Relaxed structures from a DFT study of Cl substituting for Si at the coincidence interface of B20 CoSi(001) with two sheets of graphene

They can include metastable forms and reference structures, such as a clean host or a free molecule. Learned potentials proposed many of the starting structures, and made any amorphous part.

A periodic cell (C60ClCo48Si47), relaxed in r2SCAN+rVV10 with the first 46 atoms held:
156
Lattice="8.7486 0 0 0 8.7486 0 1.9064 1.4703 21.3063" pbc="T T T"
C 3.593 1.201 15.536
C 2.238 1.596 15.544
C 1.842 2.95 15.548
C 3.99 8.596 15.549
C 5.925 1.786 15.564
C 4.571 2.179 15.555
C 8.259 2.369 15.584
C 6.903 2.764 15.576
C 9.238 3.348 15.565
C 4.177 3.535 15.566
C 2.821 3.928 15.556
C 6.508 4.119 15.555
C 5.155 4.514 15.559
C 8.843 4.702 15.559
C 7.488 5.097 15.554
C 2.426 5.284 15.564
C 9.821 5.679 15.573
C 4.761 5.868 15.554
C 3.407 6.262 15.568
C 7.092 6.451 15.572
C 5.738 6.847 15.556
C 9.427 7.034 15.595
C 8.072 7.43 15.605
C 3.01 7.617 15.573
C 1.655 8.012 15.579
C 5.343 8.201 15.555
C 7.677 8.786 15.586
C 6.32 9.18 15.57
C 10.008 9.366 15.568
C 8.655 9.762 15.577
Co 3.533 2.921 18.769
Co 7.903 2.899 18.754
Si 2.714 5.113 18.761
Si 7.092 5.099 18.757
Co 3.523 7.294 18.759
Co 7.903 7.28 18.751
Si 2.715 9.491 18.763
Si 7.088 9.472 18.757
Si 5.713 2.848 19.347
Si 10.085 2.848 19.347
Si 5.711 7.226 19.334
Si 10.083 7.224 19.342
Co 4.876 5.074 19.565
Co 9.248 5.068 19.566
Co 4.873 9.445 19.571
Co 9.249 9.444 19.57
Co 3.857 0.488 0.418
Co 8.228 0.489 0.42
Si 2.977 2.716 0.359
Si 7.348 2.714 0.367
Co 3.859 4.864 0.413
Co 8.228 4.863 0.417
Si 2.978 7.087 0.363
Si 7.35 7.088 0.366
Co 1.655 1.399 1.702
Co 6.028 1.396 1.71
Si 0.786 3.547 1.743
Co 1.654 5.774 1.703
Co 6.033 5.768 1.705
Si 0.787 7.914 1.745
Si 5.167 7.915 1.748
Si 5.165 3.541 1.751
Si 3.8 1.355 2.553
Si 8.168 1.353 2.558
Co 2.929 3.601 2.585
Co 7.299 3.586 2.615
Si 3.801 5.729 2.553
Si 8.171 5.724 2.56
Co 2.931 7.956 2.603
Co 7.3 7.962 2.613
Si 1.59 0.528 3.897
Co 0.731 2.686 3.876
Co 5.103 2.671 3.906
Si 1.61 4.912 3.935
Si 5.986 4.897 3.945
Co 0.74 7.044 3.886
Co 5.124 7.037 3.881
Si 5.989 0.54 3.951
Si 2.949 2.764 4.685
Si 2.976 7.077 4.733
Si 7.355 7.084 4.744
Co 3.829 0.477 4.773
Co 8.234 0.476 4.793
Si 7.36 2.726 4.759
Co 3.846 4.867 4.807
Co 8.226 4.863 4.8
Co 1.649 1.399 6.016
Co 6.128 1.406 6.082
Co 1.669 5.772 6.089
Co 6.058 5.759 6.088
Si 0.763 7.893 6.149
Si 5.201 7.878 6.087
Si 5.183 3.543 6.171
Si 0.791 3.551 6.159
Cl 3.538 1.218 6.941
Co 2.894 7.923 6.936
Si 8.206 1.327 6.974
Co 2.917 3.592 6.975
Co 7.327 3.578 6.973
Si 3.806 5.713 6.961
Si 8.191 5.714 6.961
Co 7.301 7.949 6.953
Co 5.151 7.065 8.221
Co 0.803 2.63 8.282
Co 5.213 2.741 8.328
Co 0.778 7.044 8.277
Si 1.634 4.882 8.515
Si 6.006 4.914 8.475
Si 6.002 9.308 8.461
Si 1.575 9.206 8.84
Co 3.79 9.245 9.021
Si 7.4 2.631 9.072
Co 8.198 4.824 9.064
Co 3.824 4.884 9.087
Si 2.999 7.041 9.086
Si 7.352 6.997 9.052
Co 8.151 9.172 9.081
Si 3.017 2.72 9.153
C 3.759 4.831 12.249
C 3.571 1.143 12.302
C 7.258 1.333 12.291
C 5.904 1.727 12.282
C 9.591 1.916 12.302
C 8.238 2.311 12.299
C 3.176 2.498 12.292
C 1.821 2.894 12.284
C 5.508 3.081 12.278
C 4.155 3.476 12.272
C 7.84 3.665 12.274
C 6.485 4.061 12.278
C 1.426 4.248 12.265
C 8.82 4.644 12.254
C 2.403 5.226 12.263
C 6.091 5.414 12.277
C 4.738 5.811 12.27
C 8.425 6 12.267
C 7.069 6.393 12.28
C 2.008 6.581 12.285
C 9.403 6.977 12.285
C 4.343 7.164 12.297
C 2.988 7.559 12.306
C 6.674 7.747 12.282
C 5.32 8.142 12.29
C 9.009 8.331 12.293
C 7.654 8.726 12.281
C 2.593 8.914 12.317
C 1.239 9.31 12.311
C 4.926 9.496 12.283
Si 3.522 2.018 20.862
Si 7.897 2.014 20.86
Co 2.64 4.162 20.855
Co 7.02 4.156 20.854
Si 3.524 6.395 20.859
Si 7.898 6.389 20.857
Co 2.641 8.534 20.854
Co 7.019 8.529 20.853

A periodic cell (C60ClCo48Si47), relaxed in r2SCAN+rVV10 with the first 46 atoms held:
156
Lattice="8.7486 0 0 0 8.7486 0 1.9064 1.4703 21.3063" pbc="T T T"
C 3.593 1.201 15.536
C 2.238 1.596 15.544
C 1.842 2.95 15.548
C 3.99 8.596 15.549
C 5.925 1.786 15.564
C 4.571 2.179 15.555
C 8.259 2.369 15.584
C 6.903 2.764 15.576
C 9.238 3.348 15.565
C 4.177 3.535 15.566
C 2.821 3.928 15.556
C 6.508 4.119 15.555
C 5.155 4.514 15.559
C 8.843 4.702 15.559
C 7.488 5.097 15.554
C 2.426 5.284 15.564
C 9.821 5.679 15.573
C 4.761 5.868 15.554
C 3.407 6.262 15.568
C 7.092 6.451 15.572
C 5.738 6.847 15.556
C 9.427 7.034 15.595
C 8.072 7.43 15.605
C 3.01 7.617 15.573
C 1.655 8.012 15.579
C 5.343 8.201 15.555
C 7.677 8.786 15.586
C 6.32 9.18 15.57
C 10.008 9.366 15.568
C 8.655 9.762 15.577
Co 3.533 2.921 18.769
Co 7.903 2.899 18.754
Si 2.714 5.113 18.761
Si 7.092 5.099 18.757
Co 3.523 7.294 18.759
Co 7.903 7.28 18.751
Si 2.715 9.491 18.763
Si 7.088 9.472 18.757
Si 5.713 2.848 19.347
Si 10.085 2.848 19.347
Si 5.711 7.226 19.334
Si 10.083 7.224 19.342
Co 4.876 5.074 19.565
Co 9.248 5.068 19.566
Co 4.873 9.445 19.571
Co 9.249 9.444 19.57
Co 3.857 0.491 0.408
Co 8.231 0.491 0.409
Si 2.978 2.718 0.357
Si 7.353 2.717 0.359
Co 3.857 4.866 0.406
Co 8.231 4.866 0.407
Si 2.979 7.091 0.358
Si 7.352 7.091 0.359
Co 1.657 1.401 1.691
Co 6.032 1.4 1.69
Si 0.79 3.547 1.736
Si 5.165 3.546 1.734
Co 1.657 5.776 1.69
Co 6.032 5.774 1.688
Si 0.792 7.921 1.737
Si 5.166 7.921 1.735
Si 3.798 1.358 2.542
Si 8.173 1.357 2.545
Si 3.799 5.732 2.541
Si 8.175 5.734 2.54
Co 2.928 3.592 2.589
Co 7.304 3.593 2.589
Co 2.929 7.967 2.59
Co 7.306 7.968 2.589
Si 1.609 0.537 3.917
Si 5.986 0.539 3.911
Co 0.742 2.676 3.866
Co 5.113 2.681 3.861
Si 1.615 4.914 3.915
Si 5.986 4.914 3.909
Co 0.745 7.055 3.868
Co 5.116 7.055 3.863
Si 2.976 2.726 4.72
Si 7.353 2.732 4.72
Si 2.983 7.099 4.719
Si 7.357 7.108 4.718
Co 3.846 0.493 4.766
Co 8.219 0.5 4.783
Co 3.846 4.87 4.767
Co 8.223 4.88 4.762
Co 6.047 1.408 6.039
Co 1.674 5.791 6.046
Co 6.048 5.79 6.032
Co 1.67 1.405 6.05
Si 0.781 3.55 6.093
Si 5.174 3.555 6.093
Si 0.793 7.936 6.108
Si 5.174 7.931 6.106
Si 3.796 1.35 6.899
Si 8.135 1.383 6.945
Co 2.902 3.594 6.903
Co 7.308 3.591 6.88
Si 3.822 5.718 6.914
Si 8.179 5.723 6.904
Co 2.943 7.944 6.917
Co 7.309 7.948 6.919
Co 5.114 2.638 8.139
Co 0.832 2.665 8.193
Co 5.183 7.032 8.205
Co 0.788 7.053 8.211
Si 1.674 4.944 8.394
Si 6.005 4.852 8.372
Si 1.661 9.235 8.393
Si 6.013 9.282 8.389
Si 3.039 2.641 9.022
Co 3.831 4.832 9.02
Co 8.252 4.831 8.985
Si 3.029 7.022 9.036
Si 7.385 7.005 9.03
Co 3.83 9.202 9.007
Co 8.227 9.215 9.019
Cl 8.203 2.659 9.839
C 3.702 4.772 12.249
C 3.515 1.085 12.291
C 3.118 2.44 12.312
C 5.453 3.023 12.349
C 4.099 3.417 12.285
C 2.344 5.166 12.276
C 6.036 5.355 12.331
C 4.683 5.751 12.264
C 7.013 6.335 12.335
C 1.951 6.521 12.281
C 9.346 6.918 12.317
C 4.287 7.106 12.264
C 2.931 7.501 12.271
C 6.619 7.69 12.314
C 5.265 8.084 12.283
C 2.536 8.856 12.309
C 4.872 9.44 12.284
C 5.85 1.67 12.362
C 1.764 2.834 12.386
C 6.431 4.002 12.411
C 1.368 4.189 12.364
C 8.762 4.584 12.421
C 8.368 5.939 12.353
C 8.952 8.273 12.355
C 7.597 8.67 12.373
C 1.183 9.253 12.382
C 7.202 1.274 12.452
C 9.536 1.856 12.472
C 8.18 2.251 12.547
C 7.783 3.609 12.514
Co 2.643 4.163 20.849
Co 7.018 4.158 20.848
Co 2.642 8.536 20.849
Co 7.018 8.531 20.847
Si 3.524 2.021 20.858
Si 7.898 2.016 20.854
Si 3.525 6.396 20.853
Si 7.898 6.391 20.851

A slab (C60ClCo48Si47, net moment 0.1 μB), relaxed in r2SCAN+rVV10 with the first 46 atoms held:
156
Lattice="8.7486 0 0 0 8.7486 0 0 0 31.25" pbc="T T F"
C 6.32 0.431 9.846
C 1.259 0.617 9.844
C 3.593 1.201 9.812
C 2.238 1.596 9.82
C 5.925 1.786 9.84
C 4.571 2.179 9.831
C 1.842 2.95 9.824
C 0.489 3.348 9.842
C 4.177 3.535 9.842
C 2.821 3.928 9.833
C 6.508 4.119 9.832
C 5.155 4.514 9.836
C 0.094 4.702 9.836
C 7.488 5.097 9.831
C 2.426 5.284 9.84
C 1.072 5.679 9.85
C 4.761 5.868 9.831
C 3.407 6.262 9.844
C 7.092 6.451 9.848
C 5.738 6.847 9.833
C 3.01 7.617 9.849
C 5.343 8.201 9.832
C 3.99 8.596 9.825
C 7.677 0.037 9.863
C 8.655 1.013 9.854
C 8.259 2.369 9.861
C 6.903 2.764 9.853
C 0.678 7.034 9.872
C 8.072 7.43 9.881
C 1.655 8.012 9.856
Si 2.715 0.742 13.039
Si 7.088 0.723 13.034
Co 3.533 2.921 13.045
Co 7.903 2.899 13.03
Si 2.714 5.113 13.038
Si 7.092 5.099 13.033
Co 3.523 7.294 13.036
Co 7.903 7.28 13.028
Si 1.336 2.848 13.624
Si 5.713 2.848 13.624
Si 1.334 7.224 13.619
Si 5.711 7.226 13.61
Co 0.5 0.695 13.847
Co 4.873 0.696 13.848
Co 0.499 5.068 13.842
Co 4.876 5.074 13.842
C 2.565 0.173 6.483
C 1.21 0.568 6.486
C 4.898 0.756 6.481
C 3.543 1.151 6.479
C 7.231 1.339 6.486
C 5.876 1.734 6.483
C 0.815 1.922 6.484
C 8.209 2.317 6.486
C 3.148 2.506 6.479
C 1.794 2.901 6.481
C 5.481 3.089 6.482
C 4.127 3.484 6.48
C 7.814 3.672 6.485
C 6.46 4.067 6.484
C 1.398 4.255 6.483
C 0.044 4.65 6.485
C 3.731 4.838 6.481
C 2.377 5.234 6.483
C 6.064 5.422 6.484
C 4.71 5.817 6.482
C 8.397 6.005 6.487
C 7.043 6.4 6.486
C 1.982 6.588 6.486
C 0.627 6.983 6.488
C 4.315 7.171 6.483
C 2.96 7.567 6.484
C 6.648 7.755 6.486
C 5.293 8.15 6.483
C 0.232 8.338 6.489
C 7.626 8.733 6.488
Co 7.006 4.149 15.148
Co 7.005 8.523 15.148
Si 3.519 2.003 15.161
Si 7.894 1.998 15.158
Co 2.63 4.154 15.151
Si 3.52 6.379 15.157
Si 7.894 6.374 15.153
Co 2.63 8.528 15.15
Co 1.385 1.938 16.029
Co 5.76 1.937 16.027
Si 0.499 4.178 15.965
Si 4.872 4.178 15.963
Co 1.385 6.311 16.026
Co 5.76 6.31 16.025
Si 0.499 8.552 15.965
Si 4.873 8.551 15.965
Co 3.565 2.86 17.311
Co 7.942 2.859 17.309
Co 3.567 7.233 17.309
Co 7.942 7.232 17.307
Si 2.698 0.629 17.366
Si 7.073 0.628 17.364
Si 2.696 5.003 17.367
Si 7.072 5.003 17.363
Co 0.463 0.68 18.222
Co 4.834 0.677 18.221
Si 1.331 2.815 18.178
Si 5.703 2.813 18.172
Co 0.461 5.051 18.221
Co 4.832 5.051 18.221
Si 1.332 7.19 18.172
Si 5.706 7.188 18.172
Si 7.894 1.995 19.548
Co 2.643 4.132 19.507
Co 7.015 4.133 19.494
Si 7.892 6.368 19.547
Co 2.647 8.509 19.502
Co 7.025 8.51 19.497
Si 3.516 1.995 19.556
Si 3.517 6.367 19.553
Co 5.749 1.943 20.411
Co 1.38 1.956 20.438
Si 0.508 4.188 20.365
Si 4.88 4.179 20.361
Co 1.38 6.33 20.413
Co 5.75 6.317 20.41
Si 0.515 8.568 20.362
Si 4.888 8.55 20.353
Co 3.571 2.878 21.704
Co 7.949 2.865 21.678
Co 3.573 7.248 21.692
Co 7.959 7.251 21.681
Si 2.693 0.643 21.759
Si 7.072 0.635 21.758
Si 2.667 5.005 21.785
Si 7.063 4.998 21.752
Co 4.833 0.639 22.571
Co 0.463 0.673 22.606
Si 5.697 2.799 22.561
Si 1.282 2.868 22.616
Co 0.45 5.045 22.557
Co 4.803 5.025 22.578
Si 1.324 7.175 22.566
Si 5.711 7.169 22.562
Co 7.028 4.062 23.82
Co 2.713 4.092 23.912
Co 2.67 8.48 23.859
Co 7.076 8.457 23.854
Si 7.92 6.292 24.036
Si 3.587 6.376 24.049
Si 3.589 1.931 24.065
Si 7.925 1.957 24.079
Co 5.75 1.882 24.695
Co 1.402 6.24 24.695
Co 5.745 6.269 24.693
Co 1.396 1.919 24.759
Si 4.952 4.088 24.758
Si 0.539 8.477 24.761
Si 4.934 8.476 24.752
Cl 1.517 4.024 25.851

A slab (C60ClCo48Si47, net moment 2.1 μB), relaxed in r2SCAN+rVV10 with the first 46 atoms held:
156
Lattice="8.7486 0 0 0 8.7486 0 0 0 31.25" pbc="T T F"
C 6.32 0.431 9.846
C 1.259 0.617 9.844
C 3.593 1.201 9.812
C 2.238 1.596 9.82
C 5.925 1.786 9.84
C 4.571 2.179 9.831
C 1.842 2.95 9.824
C 0.489 3.348 9.842
C 4.177 3.535 9.842
C 2.821 3.928 9.833
C 6.508 4.119 9.832
C 5.155 4.514 9.836
C 0.094 4.702 9.836
C 7.488 5.097 9.831
C 2.426 5.284 9.84
C 1.072 5.679 9.85
C 4.761 5.868 9.831
C 3.407 6.262 9.844
C 7.092 6.451 9.848
C 5.738 6.847 9.833
C 3.01 7.617 9.849
C 5.343 8.201 9.832
C 3.99 8.596 9.825
C 7.677 0.037 9.863
C 8.655 1.013 9.854
C 8.259 2.369 9.861
C 6.903 2.764 9.853
C 0.678 7.034 9.872
C 8.072 7.43 9.881
C 1.655 8.012 9.856
Si 2.715 0.742 13.039
Si 7.088 0.723 13.034
Co 3.533 2.921 13.045
Co 7.903 2.899 13.03
Si 2.714 5.113 13.038
Si 7.092 5.099 13.033
Co 3.523 7.294 13.036
Co 7.903 7.28 13.028
Si 1.336 2.848 13.624
Si 5.713 2.848 13.624
Si 1.334 7.224 13.619
Si 5.711 7.226 13.61
Co 0.5 0.695 13.847
Co 4.873 0.696 13.848
Co 0.499 5.068 13.842
Co 4.876 5.074 13.842
C 2.588 0.165 6.483
C 1.233 0.56 6.486
C 4.921 0.748 6.481
C 3.566 1.143 6.48
C 7.254 1.332 6.487
C 5.899 1.727 6.483
C 0.838 1.915 6.485
C 8.232 2.31 6.487
C 3.171 2.498 6.48
C 1.816 2.893 6.481
C 5.504 3.081 6.482
C 4.149 3.477 6.481
C 7.837 3.665 6.485
C 6.482 4.06 6.484
C 1.421 4.248 6.483
C 0.067 4.643 6.485
C 3.754 4.831 6.482
C 2.4 5.226 6.484
C 6.087 5.414 6.484
C 4.733 5.809 6.483
C 8.42 5.997 6.487
C 7.065 6.393 6.487
C 2.005 6.581 6.486
C 0.65 6.976 6.489
C 4.337 7.164 6.483
C 2.983 7.559 6.484
C 6.67 7.747 6.486
C 5.316 8.142 6.483
C 0.255 8.331 6.489
C 7.649 8.726 6.489
Co 7.007 4.149 15.148
Co 2.63 4.155 15.15
Co 7.006 8.522 15.149
Si 3.52 2.003 15.16
Si 7.894 1.998 15.158
Si 3.52 6.379 15.156
Si 7.894 6.374 15.154
Co 2.63 8.527 15.15
Co 1.385 1.938 16.027
Co 5.761 1.936 16.027
Si 0.498 4.177 15.965
Si 4.873 4.177 15.962
Co 1.385 6.312 16.025
Co 5.761 6.31 16.026
Si 0.499 8.552 15.966
Si 4.873 8.551 15.965
Co 3.567 2.859 17.31
Co 7.942 2.857 17.311
Co 3.566 7.235 17.31
Co 7.943 7.232 17.309
Si 2.697 0.63 17.366
Si 7.074 0.628 17.366
Si 2.697 5.004 17.362
Si 7.073 5.001 17.366
Co 0.464 0.679 18.231
Co 4.834 0.676 18.221
Si 1.329 2.813 18.171
Si 5.705 2.813 18.174
Co 4.832 5.048 18.216
Co 0.463 5.053 18.225
Si 1.332 7.19 18.173
Si 5.706 7.189 18.17
Si 3.514 1.991 19.549
Co 2.634 4.13 19.494
Co 7.024 4.128 19.502
Si 3.518 6.37 19.544
Co 2.635 8.515 19.508
Co 7.021 8.509 19.5
Si 7.891 1.994 19.562
Si 7.897 6.369 19.55
Co 1.371 1.941 20.431
Co 5.752 1.951 20.423
Si 0.511 4.182 20.371
Si 4.887 4.18 20.356
Co 1.387 6.325 20.416
Co 5.751 6.317 20.397
Si 0.514 8.56 20.377
Si 4.885 8.56 20.361
Co 3.572 2.874 21.658
Co 7.972 2.863 21.709
Si 7.067 4.999 21.749
Co 3.574 7.246 21.678
Co 7.962 7.241 21.682
Si 7.074 0.642 21.755
Si 2.709 0.67 21.816
Si 2.688 5.004 21.755
Si 5.734 7.191 22.515
Co 4.842 0.638 22.553
Co 0.453 0.682 22.612
Si 1.38 2.799 22.614
Si 5.615 2.788 22.619
Co 0.442 5.039 22.577
Co 4.823 5.065 22.556
Si 1.33 7.184 22.571
Co 7.03 4.088 23.842
Co 2.683 4.185 23.86
Co 2.684 8.435 23.869
Co 7.067 8.496 23.851
Si 7.887 1.967 24.138
Si 7.929 6.323 24.103
Si 3.554 6.321 24.156
Si 4.931 8.402 24.597
Co 1.361 1.908 24.74
Co 5.604 1.916 24.736
Si 0.533 4.113 24.727
Si 4.874 4.177 24.707
Co 1.348 6.278 24.702
Co 5.767 6.286 24.653
Si 0.469 8.426 24.727
Cl 3.26 1.314 25.903

A slab (C60ClCo48Si47, net moment 0.8 μB), relaxed in r2SCAN+rVV10 with the first 46 atoms held:
156
Lattice="8.7486 0 0 0 8.7486 0 0 0 31.25" pbc="T T F"
C 6.32 0.431 9.846
C 1.259 0.617 9.844
C 3.593 1.201 9.812
C 2.238 1.596 9.82
C 5.925 1.786 9.84
C 4.571 2.179 9.831
C 1.842 2.95 9.824
C 0.489 3.348 9.842
C 4.177 3.535 9.842
C 2.821 3.928 9.833
C 6.508 4.119 9.832
C 5.155 4.514 9.836
C 0.094 4.702 9.836
C 7.488 5.097 9.831
C 2.426 5.284 9.84
C 1.072 5.679 9.85
C 4.761 5.868 9.831
C 3.407 6.262 9.844
C 7.092 6.451 9.848
C 5.738 6.847 9.833
C 3.01 7.617 9.849
C 5.343 8.201 9.832
C 3.99 8.596 9.825
C 7.677 0.037 9.863
C 8.655 1.013 9.854
C 8.259 2.369 9.861
C 6.903 2.764 9.853
C 0.678 7.034 9.872
C 8.072 7.43 9.881
C 1.655 8.012 9.856
Si 2.715 0.742 13.039
Si 7.088 0.723 13.034
Co 3.533 2.921 13.045
Co 7.903 2.899 13.03
Si 2.714 5.113 13.038
Si 7.092 5.099 13.033
Co 3.523 7.294 13.036
Co 7.903 7.28 13.028
Si 1.336 2.848 13.624
Si 5.713 2.848 13.624
Si 1.334 7.224 13.619
Si 5.711 7.226 13.61
Co 0.5 0.695 13.847
Co 4.873 0.696 13.848
Co 0.499 5.068 13.842
Co 4.876 5.074 13.842
Cl 8.247 2.36 3.647
C 7.665 0.021 6.509
C 2.604 0.208 6.49
C 1.25 0.604 6.505
C 4.938 0.791 6.489
C 3.583 1.186 6.486
C 7.269 1.373 6.517
C 5.917 1.769 6.503
C 0.856 1.956 6.514
C 8.249 2.353 6.512
C 3.187 2.54 6.489
C 1.833 2.935 6.501
C 5.521 3.123 6.496
C 4.168 3.519 6.485
C 7.853 3.708 6.516
C 6.5 4.103 6.504
C 1.437 4.289 6.495
C 0.083 4.686 6.505
C 3.771 4.873 6.48
C 2.416 5.268 6.482
C 6.104 5.456 6.491
C 4.75 5.852 6.481
C 8.436 6.04 6.497
C 7.083 6.436 6.493
C 2.021 6.623 6.485
C 0.666 7.02 6.493
C 4.354 7.206 6.479
C 2.999 7.602 6.482
C 6.688 7.79 6.495
C 5.333 8.186 6.485
C 0.271 8.374 6.503
Co 7.007 4.15 15.148
Co 7.006 8.523 15.149
Si 3.52 2.004 15.16
Si 7.895 2 15.157
Co 2.631 4.154 15.15
Si 3.521 6.379 15.156
Si 7.894 6.375 15.153
Co 2.63 8.528 15.15
Co 1.384 1.938 16.028
Co 5.761 1.938 16.026
Si 0.499 4.178 15.965
Si 4.873 4.178 15.963
Co 1.385 6.312 16.024
Co 5.761 6.311 16.025
Si 0.498 8.552 15.965
Si 4.874 8.552 15.964
Co 3.566 2.86 17.31
Co 7.943 2.86 17.309
Co 3.567 7.233 17.308
Co 7.942 7.232 17.308
Si 2.698 0.629 17.365
Si 7.073 0.63 17.364
Si 2.696 5.003 17.364
Si 7.073 5.003 17.363
Co 0.463 0.681 18.223
Co 4.834 0.678 18.221
Si 1.331 2.815 18.176
Si 5.705 2.814 18.171
Co 0.463 5.053 18.225
Co 4.833 5.052 18.22
Si 1.332 7.19 18.168
Si 5.706 7.189 18.17
Si 3.513 1.994 19.55
Co 2.639 4.13 19.505
Co 7.019 4.135 19.495
Si 3.519 6.369 19.548
Si 7.891 6.369 19.549
Co 2.641 8.507 19.502
Co 7.018 8.511 19.498
Si 7.896 1.999 19.553
Co 5.752 1.947 20.414
Co 1.38 1.962 20.439
Si 0.509 4.19 20.376
Si 4.888 4.184 20.357
Co 1.382 6.326 20.411
Co 5.752 6.324 20.413
Si 0.509 8.567 20.359
Si 4.884 8.56 20.359
Co 3.581 2.878 21.676
Co 7.948 2.875 21.69
Co 7.945 7.25 21.681
Co 3.569 7.253 21.683
Si 7.06 0.64 21.756
Si 2.687 0.651 21.762
Si 2.682 5.008 21.767
Si 7.064 4.999 21.769
Si 1.328 7.194 22.54
Co 0.45 0.661 22.581
Co 4.813 0.664 22.579
Si 5.702 2.817 22.572
Co 0.447 5.049 22.603
Co 4.829 5.034 22.561
Si 5.691 7.179 22.565
Si 1.271 2.866 22.653
Co 2.726 4.118 23.829
Co 7.042 8.473 23.841
Co 7.051 4.074 23.883
Co 2.672 8.48 23.856
Si 7.904 1.918 24.09
Si 3.553 1.989 24.104
Si 3.562 6.326 24.105
Si 7.905 6.338 24.052
Co 1.364 6.247 24.631
Co 1.36 1.874 24.727
Co 5.733 1.895 24.691
Si 4.911 4.102 24.746
Co 5.739 6.278 24.692
Si 0.515 8.456 24.738
Si 4.907 8.479 24.74
